With DFT (r2SCAN), we obtain for the point defect V_N× (site 3 of 5) in C1 Hf5 N5 Ti1 in #6 (24 atoms per supercell) a density of states within about 0.4 eV of the Fermi level of 0.298 states/eV per atom.

With hybrid DFT (HSE06), we obtain for the point defect V_Mo× in Ir3 Mo2 Pt1 W2 in #25 (32 atoms per supercell) a density of states within about 0.4 eV of the Fermi level of 0.542 states/eV per atom.

With DFT (PBEsol), we obtain for the point defect Ge_i× in C3 Ge6 Si5 in #8 (28 atoms per supercell) a density of states within about 0.4 eV of the Fermi level of 0.146 states/eV per atom.

With DFT-LDA, we obtain for Bi2 In1 in #191 (remark: doubtful) a density of states within about 0.4 eV of the Fermi level of 0.555 states/eV per atom.

Calculations on a neutral Co vacancy in Fe6CoSi in P4/mmm (32-atom cell) with r2SCAN+rVV10 yield a density of states within about 0.4 eV of the Fermi level of 0.536 states/eV per atom, a spin polarisation near the Fermi level of -35.26 %, a net spin moment of the cell of 66.28 μB and a largest spin moment on one atom of 2.767 μB.

With DFT (r2SCAN), we obtain for the point defect Se_P in As2 Nb3 P2 Ta1 in #5 (12.5% Se-doped) a density of states within about 0.4 eV of the Fermi level of 0.260 states/eV per atom.

With r2SCAN-L, we obtain for ordered Ir3Sn0.5Ge0.5 in #121 a density of states within about 0.4 eV of the Fermi level of 0.701 states/eV per atom.

With hybrid DFT (HSE06), we obtain for Si substituting for As in ZrPt5As in P4/mmm (1 in 4) a density of states within about 0.4 eV of the Fermi level of 0.286 states/eV per atom.

Calculations on the point defect V_Au× in Au3 Ca2 Zn6 in #157 (33 atoms per supercell) with hybrid DFT (HSE06) yield a density of states within about 0.4 eV of the Fermi level of 0.364 states/eV per atom.

Calculations on ZrNiCuAl in P-3m1 with r2SCAN+rVV10+SOC yield a density of states within about 0.4 eV of the Fermi level of 0.486 states/eV per atom.

With hybrid DFT (HSE06), we obtain for Ca1 Ir1 O3 in #182 a density of states within about 0.4 eV of the Fermi level of 0.352 states/eV per atom.

With BLYP, we obtain for Z phase (NbCrN) a density of states within about 0.4 eV of the Fermi level of 0.403 states/eV per atom.

Calculations on Zr3Sn in Pm-3m with r2SCAN+SOC yield a density of states within about 0.4 eV of the Fermi level of 1.118 states/eV per atom.

With DFT (PBEsol), we obtain for O substituting for N (site 1 of 3) in VW5N6 in P-6m2 (1 in 24) a density of states within about 0.4 eV of the Fermi level of 0.479 states/eV per atom.

With hybrid DFT (HSE06), we obtain for the point defect V_Ni× in C1 Ni6 Zn2 in #225 (36 atoms per supercell) a density of states within about 0.4 eV of the Fermi level of 0.179 states/eV per atom.

Calculations on a neutral Ag interstitial in Mg4Pt2Ag in R-3m (28-atom cell) with r2SCAN+SOC yield a density of states within about 0.4 eV of the Fermi level of 0.322 states/eV per atom.

With DFT (PBEsol), we obtain for Ge1 Rh3 Y2 in #166 a density of states within about 0.4 eV of the Fermi level of 0.533 states/eV per atom.

With DFT (r2SCAN), we obtain for As1 Bi3 Ce2 Li6 in #8 a density of states within about 0.4 eV of the Fermi level of 1.174 states/eV per atom, a spin polarisation near the Fermi level of 91.89 % and a largest spin moment on one atom of 0.892 μB.

With SOGGA, we obtain for V3Al in Pm-3n a density of states within about 0.4 eV of the Fermi level of 1.466 states/eV per atom, a spin polarisation near the Fermi level of -4.06 % and a largest spin moment on one atom of 0.194 μB.

With SOGGA, we obtain for the point defect Ge_As (8-fold site) in As2 Cu1 Yb1 in #129 (1 in every 16 substituted) a density of states within about 0.4 eV of the Fermi level of 0.233 states/eV per atom.

Calculations on the point defect P_C (site 1 of 4) in ordered Hf0.875Ti0.125C in #123 (1 in every 16 substituted) with DFT (PBEsol) yield a density of states within about 0.4 eV of the Fermi level of 0.164 states/eV per atom.

With DFT (r2SCAN), we obtain for the point defect V_Ga× in Ga1 Hf2 N1 in #160 (28 atoms per supercell) a density of states within about 0.4 eV of the Fermi level of 0.418 states/eV per atom.

Calculations on a neutral Mg-on-Ga antisite (3-fold site) in Mg2La3Ga9 in C2/m (28-atom cell) with hybrid DFT (HSE06) yield a density of states within about 0.4 eV of the Fermi level of 0.315 states/eV per atom.

With DFT (r2SCAN), we obtain for the point defect V_C× (site 2 of 5) in C5 Ta1 Ti3 W1 in #160 (40 atoms per supercell) a density of states within about 0.4 eV of the Fermi level of 0.286 states/eV per atom.

Calculations on Ag2 Ga1 S3 in #9 with r2SCAN-L yield a density of states within about 0.4 eV of the Fermi level of 0.541 states/eV per atom.

With DFT (r2SCAN), we obtain for the point defect V_Cu× (site 1 of 4) in Au2 Bi3 Cu4 Sn3 in #156 (36 atoms per supercell) a density of states within about 0.4 eV of the Fermi level of 0.409 states/eV per atom.

Calculations on Ti5Te4 in I4/m with r2SCAN+rVV10 yield a density of states within about 0.4 eV of the Fermi level of 0.819 states/eV per atom.

With DFT-LDA, we obtain for Ga2 La1 Ni4 Y1 in #187 a density of states within about 0.4 eV of the Fermi level of 0.661 states/eV per atom.

Calculations on the point defect Sn_i× in Au2 Cu1 Sn3 in #149 (36 atoms per supercell) with SCAN+rVV10 yield a density of states within about 0.4 eV of the Fermi level of 0.336 states/eV per atom.

With MS1, we obtain for Ge substituting for Al in CaAu8Al4 in C2/m (1 in 8) a density of states within about 0.4 eV of the Fermi level of 0.304 states/eV per atom.

With HLE17, we obtain for the point defect W_Mo in lacunar spinel Mo4AlS8 in #216 (1 in every 8 substituted) a density of states within about 0.4 eV of the Fermi level of 0.437 states/eV per atom, a spin polarisation near the Fermi level of -30.59 %, a net spin moment of the cell of 1.992 μB and a largest spin moment on one atom of 0.322 μB.

Calculations on the point defect Sc_Ba× in Ba2 O6 Pb1 Sc1 in #225 (30 atoms per supercell) with r2SCAN+rVV10 yield a density of states within about 0.4 eV of the Fermi level of 0.692 states/eV per atom.